We ran DFT (r2SCAN) on AgInTe2 (space group R-3m) (remark: doubtful) and found that its mean density of states in a window of roughly ±0.2 eV centred on EF is 0.457 states/eV per atom. We ran DFT (PBEsol) on D022 NbAl₃ (space group I4/mmm) (-0.8% (110) biaxial strain) and found that its mean density of states in a window of roughly ±0.2 eV centred on EF is 0.160 states/eV per atom, its Fermi-surface average of vF is 2.920 10⁵ m/s, its strain energy Es is 2.183 meV per atom and its mean in-plane stress σ∥ (positive = tensile) is -2.844 GPa. When CuAuSn (space group I4/mmm) is calculated with DFT (r2SCAN), the mean density of states in a window of roughly ±0.2 eV centred on EF is 0.277 states/eV per atom. When Ti₃C (space group R3̄c) is calculated with WC, the mean density of states in a window of roughly ±0.2 eV centred on EF is 0.844 states/eV per atom.